Compound, Symmetry, Case, Theory, Result, experimental value
GeBi2Te4, R-3m, "Be at the Ge position, 1 in 4", PBE0+SOC, calculated maximum bandgap in the neighbourhood of the Fermi energy 0.802 eV; calculated E_LUMO − E_HOMO 0.802 eV, undoped GeBi2Te4 (R-3m): band gap = 0.23 eV
SrCuGaN(1 0 0) surface, P4/nmm, 11.2 Å film, GGA-PBEsol, mean density of states in a window of roughly ±0.2 eV centred on EF 0.247 states/eV per atom, -
In6PAs4Sb, P3m1, "Mg substituting for In (site 4 of 6), 1 in 18", HSE, calculated E_LUMO − E_HOMO 0.000 eV, -
V2MoAu(1 1 0) surface, P4/mmm, 8.8 Å film, r²SCAN, calculated energy gap 0.0 eV, -
Na3Ca2TaO6, Fddd, "neutral vacant Ca site, 24-atom cell", BLYP, net μ_spin per cell 2 μB; maximum spin magnetic moment on a single atom 0.544 μB, -
LiMnO4, Cmcm, -, r²SCAN, calculated maximum bandgap in the neighbourhood of the Fermi energy 1.680 eV; calculated E_LUMO − E_HOMO 1.680 eV, -
Pt7SnSb2(1 0 0) surface, I4/mmm, 4.0 Å film, rev-vdW-DF2, mean density of states in a window of roughly ±0.2 eV centred on EF 0.570 states/eV per atom, -
ZrPtGe, Pnma, -, HSEsol, mean density of states in a window of roughly ±0.4 eV centred on EF 0.145 states/eV per atom, -
Ca2IrSi, R3m, -, GGA-PBEsol, mean density of states in a window of roughly ±0.4 eV centred on EF 0.733 states/eV per atom, -
Ag6ZnSn2, Immm, "neutral vacant Ag site (10-fold site), 27-atom cell, from the pure elements", r²SCAN, ΔEf 0.6 eV, -
ThRuSi3, I4mm, "neutral Si vacancy (5-fold site), 25-atom cell, from the pure elements", PET-OMat-S (machine-learned potential), ΔEf 2.3 eV, -
Cd2Hg2SSe3, P3m1, "(11-20) surface, 10.7 Å film", HISS, "calculated direct gap Eg,dir 2.026 eV", -